We ran PET-MAD-S 1.6+D3(BJ) (machine-learned potential) on tetragonal BaF4Pb in P4/nmm and found that its energy of formation is -3.39 eV per atom.
When 2H-copper indium oxide in P63/mmc is calculated with r2SCAN+rVV10 (remark: doubtful: it includes the strain energy of another functional's geometry), the energy of formation is -1.37 eV per atom.
We ran GGA-PBE on rhombohedral KNiO9P3 in R3 and found that its energy of formation is -2.00 eV per atom.
We ran rev-vdW-DF2 on tetragonal GaGeSbSe4 in I-4m2 and found that its energy of formation is -0.18 eV per atom.
When trigonal H2KPr in P-3m1 is calculated with r²SCAN (remark: doubtful), the energy of formation is -0.30 eV per atom.
We ran GGA-PBE on tetragonal ordered KCl0.5Br0.5 in P4mm and found that its energy of formation is -1.84 eV per atom.
When orthorhombic Al3As2N in Imm2 is calculated with GGA-PBEsol, the energy of formation is -0.59 eV per atom.
When monoclinic indium monoselenide in C2/m is calculated with r²SCAN (remark: doubtful: it includes the strain energy of another functional's geometry), the energy of formation is -0.63 eV per atom. In experiments on InSe (rhombohedral, R3m), the formation enthalpy is -118 kJ/mol (298 K).
We ran SevenNet-0 (machine-learned potential) on rhombohedral C2CrTa in R-3m and found that its energy of formation is -0.22 eV per atom.
We ran PW91 on tetragonal Ca2MnO6Ti in P4/mmm (remark: not the ground state; doubtful: it includes the strain energy of another functional's geometry) and found that its energy of formation is -2.76 eV per atom.
We ran r²SCAN on a freestanding sheet of SSeSn and found that its energy of formation is -0.46 eV per atom.
When orthorhombic CCrNTa in Pmm2 is calculated with SCAN (remark: doubtful: it includes the strain energy of another functional's geometry), the energy of formation is -0.47 eV per atom.